First-principles data

According to r2SCAN meta-GGA, TaMoRu2Au2 in Amm2 (remark: doubtful: the cell and its end members may not have kept one structure) has an energy of mixing from TaRuAu and MoRuAu in the I4mm structure of 14.67 meV/atom.
At the MACE-MPA-0 (machine-learned potential) level, TaMo3Ru4Au4 in Imm2 (remark: doubtful: the cell and its end members may not have kept one structure) shows an energy of mixing from TaRuAu and MoRuAu in the I4mm structure of 8.397 meV/atom.
According to HSE06 hybrid DFT, Ta3MoRu4Au4 in Imm2 (remark: doubtful: the cell and its end members may not have kept one structure) has an energy of mixing from TaRuAu and MoRuAu in the I4mm structure of 19.24 meV/atom.